Computed values

crystal; symmetry; system; method; remark; ΔEf [eV]
monoclinic TiSnPtS6; Cm; Pt_i^0, 27-atom simulation cell, with respect to the elemental phases; MACE-MPA-0 (machine-learned potential); doubtful: it includes the strain energy of another functional's geometry; 0.31
tetragonal Mg4SnSb; P4/mmm; Sb_Sn^0, 48-atom simulation cell, with respect to the elemental phases; DFT (r2SCAN); doubtful; 0.26